Calculated properties

BaZnO2 (space group P3121, No. 152) by r2SCAN -> E_f -2.26 eV per atom
KBaZnAlTe4 (space group I222, No. 23) by r2SCAN+rVV10 -> E_f -1.10 eV per atom
InHf4N3 (space group P63/mmc, No. 194) by r2SCAN -> E_f -1.52 eV per atom
CaPb2S3 (space group C2/m, No. 12) by r2SCAN+rVV10 -> E_f -1.26 eV per atom